DFT results

Compound & System & Method & Remark & a_iso(⁷³Ge) [MHz] & ⁷³Ge dipolar hyperfine constant T (A∥ = a_iso + 2T) [MHz] \\
\hline
Ge & gallium–vacancy defect pair (Ga_Ge–v_Ge), at the measured lattice, charge -2, spin 1/2, about Cs symmetry, nucleus: Ge with 4 Ge at 2.45 Å, 4.29 Å from the atom with the most spin, mean of 2 alike & r2SCAN on HSE06 geometries & probably depends on the cell's size; sensitive to the k-mesh; the isotropic part lacks core polarization & -4.42 & -1.14 \\